Simulation summary

compound; method; Ru-O bond length in the first product (bond formed by the reaction) [Å]; Mayer bond order of the new Ru-O bond in the first product; Hirshfeld charge q(Ru) in the first product [e]; distance between the newly bonded H and Cl atoms in the second product [Å]; Mayer bond index for the H-Cl bond formed in the second product
protolytic elimination of HCl from Ru(OH)Cl(CO)3 + H2O to form Ru(OH)2(CO)3 in the gas phase; ωB97X-D3(BJ); 1.92; 0.95; 0.47; 1.28; 0.99